DFT results

| Formula | Space group | Case | Theory | Result |
|---|---|---|---|---|
| CaAg$_4$P$_2$ (calcium silver phosphide) | #65 | - | PBEsol | electronic density of states near the Fermi level (within about 0.2 eV) 0.246 states/eV per atom; Hill-averaged shear modulus G$_H$ 32.12 GPa; VRH Young's modulus 86.71 GPa; Hill-averaged Poisson ratio 0.350; polycrystalline longitudinal elastic wave velocity v$_l$ 4.409 km/s; aggregate shear-wave velocity V$_S$ 2.119 km/s |
| Hf-Ti-Mo-Ga compound HfTi$_5$Mo$_2$Ga$_4$ | #12 | - | r²SCAN+SOC | E$_f$ -0.5 eV per atom |
| LaTiC (lanthanum titanium carbide) | #59 | in the LaScC lattice | HSE12s | computed energy gap 0.0 eV |
| Cd$_3$Zn$_4$Te$_7$ (cadmium zinc telluride) | #160 | - | PET-OMat-S (machine-learned potential) | Hill-averaged shear modulus G$_H$ 16.93 GPa; VRH Young's modulus 44.14 GPa; elastic stiffness constant C$_{11}$ 62.12 GPa; elastic stiffness constant C$_{12}$ 25.35 GPa; elastic stiffness constant C$_{13}$ 22.46 GPa; elastic stiffness constant C$_{33}$ 73.02 GPa |
| As$_2$Se$_3$ | #12 | - | HSE06+D3(BJ) | lowest zone-centre optic mode frequency (negative when imaginary) 53.66 cm^-1 |
| Fe-Co-Ni compound FeCoNi$_4$ | #25 | - | PBEsol | average volume per atom 11 Å3/atom |
| BaBi$_2$Al$_2$O$_7$ (barium bismuth aluminum oxide) | #155 | - | MACE-MPA-0 (machine-learned potential) | lowest zone-centre optic mode frequency (negative when imaginary) -50.99 cm^-1 |
| Rb$_2$CdF$_2$I$_2$ | #139 | - | BEEF-vdW | average volume per atom 32 Å3/atom |